First-principles data

| compound | symmetry | theory | result |
|---|---|---|---|
| NiSnSb2S6 | P-1 | r2SCAN+rVV10 | heat of formation -0.38 eV atom⁻¹ |
| monoclinic AgZnBSe3 | Cc | r2SCAN+rVV10 | crystal density 5.96 g/cm3; E_hull (compound itself excluded from the hull) 41 meV per atom; cohesive energy 3.56 eV atom⁻¹ |